Within DFT-r2SCAN, AgZn4Ga5 intermetallic (C2/m) is found to have a reflectivity at 450 nm of 84 %, a reflectivity at 550 nm of 84 %, a reflectivity at 633 nm of 84 % and a reflectivity at 650 nm of 84 %.
Within DFT-r2SCAN, CaCu2ZnSi (calcium copper zinc silicide) (Imm2) is found to have a Cu 3d electron count per atom (filled states) of 9.8, an occupied Cu 3d band center relative to the Fermi level of -3.20 eV, a Zn 3d electron count per atom (filled states) of 10, an occupied Zn 3d band center relative to the Fermi level of -7.51 eV, a Si 3p electron count per atom (filled states) of 3.9 and an occupied Si 3p band center relative to the Fermi level of -2.92 eV.
SrLaNi2Ge4 (strontium lanthanum nickel germanide) (Amm2) was studied in DFT-r2SCAN, where its shear modulus μ equals 51.1 GPa, its modulus of elasticity in tension equals 129 GPa, its Poisson's ratio equals 0.26, its density equals 6.75 g/cm^3, its hydrostatic bulk modulus equals 88.1 GPa and its universal anisotropic index equals 0.19.
Cs3KMg2I8 (P-3m1) was studied in r2SCAN+rVV10, where its V/N equals 48.4 Å³/atom.
LaPt2Al intermetallic (P63/mmc) was studied in DFT-r2SCAN, where its L* (CIELAB colour) equals 71, its color coordinate a* equals 12, its CIELAB b* equals -2 and its chroma in the CIE L*a*b* colour space equals 12.
Within DFT-r2SCAN, the 119Sn nuclear gamma resonance (NGR) spectrum of Sr6Zn2Sn intermetallic (Immm) is found to have a mean IS (vs. CaSnO3 or SnO2) of 1.96 mm/s.
Within DFT-r2SCAN, Ta5VMo6 intermetallic (Immm) is found to have a bare intraband plasma frequency ħω_p of 7.50 eV, a minimum principal-axis bare plasma energy ħω_p,min of 7.08 eV, an energy of the lowest plasmon mode of 14.96 eV, a localized surface plasmon resonance quality factor −ε_1/ε_2 at 633 nm of 0.12, a solar absorptance α_s (opaque) of 33 % and a T_lum (film thickness 10 nm) of 22 %.
Within r2SCAN+U, CrP2O6 (C2/c) is found to have a m_e* of 45.00 mₑ.
AuScTe2 (gold scandium telluride) (Amm2) was studied in r2SCAN+rVV10, where its Au 5d electron count per atom (filled states) equals 9.6, its occupied Au 5d band center relative to the Fermi level equals -4.65 eV, its Sc 3d electron count per atom (filled states) equals 1.8, its occupied Sc 3d band center relative to the Fermi level equals -2.23 eV, its Te 5s electron count per atom (filled states) equals 1.8 and its occupied Te 5s band center relative to the Fermi level equals -11.49 eV.
Ba2Au3Zn4Sn intermetallic (P-4m2) was studied in DFT-r2SCAN, where its B_0 equals 62 GPa.
Within DFT-r2SCAN, BaGeO3 (P-1) is found to have a stiffness coefficient c24 of 1.8 GPa, a stiffness coefficient c25 of -0.3 GPa, a stiffness coefficient c26 of -11.6 GPa, a stiffness coefficient c34 of 11.1 GPa, a stiffness coefficient c35 of 10.7 GPa and a stiffness coefficient c36 of -2.9 GPa.
Within DFT-r2SCAN, Li2AgPO4 (I-42m) is found to have an electron effective mass in the ab plane of 0.46 mₑ and a c-axis electron effective mass of 0.55 mₑ.
Within DFT-r2SCAN, RuRhPt2 (R3m) is found to have a DOS(E_F) of 1.15 per eV per atom.
C5H6NO7V3 (P21) was studied in r2SCAN+rVV10, where its principal EFG component V_zz at the N site equals 1.92 ×10²¹ V/m², its asymmetry parameter of the electric field gradient at N equals 0.32, its unsigned quadrupole coupling constant (QCC) of N equals 0.948 MHz and its highest nuclear quadrupole resonance frequency of nitrogen equals 0.786 MHz.
Within DFT-r2SCAN, Na3NpHf2N6 (sodium neptunium hafnium nitride) (C2/m) is found to have a hole effective mass at 7° from [101] of 1.8 mₑ, a hole effective mass along the b axis of 2.2 mₑ and a hole effective mass at 4° from [10−1] of 3.7 mₑ.
Within DFT-r2SCAN, SrCaYBiO6 (P-1) is found to have a hole effective mass at 19° from [1−10] of 2.5 mₑ, a hole effective mass m_h* at 19° from the (001) normal of 4.0 mₑ and a hole effective mass at 3° from [110] of 15 mₑ.
Within r2SCAN+rVV10, C13H11NO5 (P-1) is found to have a density of states effective mass for electrons of 8.3 mₑ, a N_c at room temperature of 6e+20 cm^-3, an energy difference between the first and second conduction bands of 0.03 eV, a hole effective mass of 5.4 mₑ, a DOS effective mass m*_DOS (holes) of 5.7 mₑ and a N_V (300 K) of 3.4e+20 cm^-3.
Within DFT-r2SCAN, Y2GaGe (yttrium gallium germanide) (Amm2) is found to have a V/N of 23.2 Å³/atom.
Within DFT-r2SCAN, Na2Sc2Bi2O (sodium scandium bismuth oxide) (I4/mmm) is found to have a solar absorptance α_s (opaque) of 66 %, a T_lum (film thickness 10 nm) of 50 %, a hyperbolic window width of 0.00 eV and an interband ε_2 averaged over 800–2500 nm of 8.5.
NaMgHSe (R-3m) was studied in r2SCAN + SOC, where its energy separation of the spin-split valence bands equals 0.00 meV, its valence-band linear Rashba/Dresselhaus spin-splitting coefficient equals 0.00 eV Å, its CB spin splitting equals 0.00 meV and its conduction band spin splitting parameter α_c equals 0.00 eV Å.
MnPtO4 (Cmmm) was studied in r2SCAN+U, where its m(Mn) equals 2.77 Bohr magnetons.
Within DFT-r2SCAN, Ca3Rh4Ga2 (C2/m) is found to have an interband imaginary permittivity ε″ at 0.5 eV of 56, an interband imaginary permittivity ε″ at 0.75 eV of 29, an interband imaginary permittivity ε″ at 1 eV of 26, an interband imaginary permittivity ε″ at 1.25 eV of 23, an interband imaginary permittivity ε″ at 1.5 eV of 22 and an interband imaginary permittivity ε″ at 2 eV of 16.
Within DFT-r2SCAN, MgAu5Te (magnesium gold telluride) (P4/mmm) is found to have a principal EFG component V_zz at the Mg site of -0.29 ×10²¹ V/m², an asymmetry parameter of the electric field gradient at Mg of 0.00, an unsigned quadrupole coupling constant (QCC) of Mg of 1.37 MHz, a highest nuclear quadrupole resonance frequency of magnesium of 0.412 MHz, a principal EFG component V_zz at the Te site of 40.5 ×10²¹ V/m² and an asymmetry parameter of the electric field gradient at Te of 0.00.
Within DFT-r2SCAN, Sr2Rh3CuAs4 (P-4m2) is found to have a principal EFG component V_zz at the Sr site of -1.01 ×10²¹ V/m², an asymmetry parameter of the electric field gradient at Sr of 0.05, an unsigned quadrupole coupling constant (QCC) of Sr of 7.44 MHz, a highest nuclear quadrupole resonance frequency of strontium of 1.24 MHz, a principal EFG component V_zz at the Cu site of 1.20 ×10²¹ V/m² and an asymmetry parameter of the electric field gradient at Cu of 0.00.
Na2SrBiH (P4/mmm) was studied in r2SCAN+rVV10, where its avg. Bader vol. (Na) equals 10.6 Å³, its avg. Bader vol. (Sr) equals 21.3 Å³, its avg. Bader vol. (Bi) equals 63.6 Å³ and its avg. Bader vol. (H) equals 15.9 Å³.
Within r2SCAN+rVV10, Rb2Ce2CdSe6 (rubidium cerium cadmium selenide) (C2/m) is found to have a density of states effective mass for electrons of 26 mₑ, a N_c at room temperature of 3.3e+21 cm^-3, an energy difference between the first and second conduction bands of 0.00 eV, a hole effective mass of 3.5 mₑ, a DOS effective mass m*_DOS (holes) of 6.8 mₑ and a N_V (300 K) of 4.5e+20 cm^-3.
Sc2TaWC4 (scandium tantalum tungsten carbide) (P2/m) was studied in DFT-r2SCAN, where its stiffness coefficient c11 equals 534 GPa, its stiffness coefficient c12 equals 122 GPa, its stiffness coefficient c13 equals 129 GPa, its stiffness coefficient c22 equals 533 GPa, its stiffness coefficient c23 equals 130 GPa and its stiffness coefficient c33 equals 494 GPa.
Within r2SCAN+rVV10, C12H22Co5O14 (P-1) is found to have a magnetization M of 0.06 μB per atom.
Within DFT-r2SCAN, the 121Sb nuclear gamma resonance (NGR) spectrum of YbPdSb (ytterbium palladium antimonide) (Pnma) is found to have an isomer shift (IS) at the Sb site relative to InSb of 1.85 mm/s, a Sb quadrupole interaction eQV_zz of -3.87 mm/s, a principal EFG component V_zz at the Sb site of 8.83 ×10²¹ V/m² and an asymmetry parameter of the electric field gradient at Sb of 0.26.
Ce2Ni21B6 (Fm-3m) was studied in DFT-r2SCAN, where its B 2p electron count per atom (filled states) equals 2.8 and its occupied B 2p band center relative to the Fermi level equals -4.73 eV.
PtAu5 intermetallic (Cmmm) was studied in DFT-r2SCAN, where its (ρλ)_max (worst transport axis) equals 10.4 ×10⁻¹⁶ Ω m².
Y12Mn5C15 (yttrium manganese carbide) (P-62m) was studied in DFT-r2SCAN, where its ΔH_f equals -0.44 eV/atom.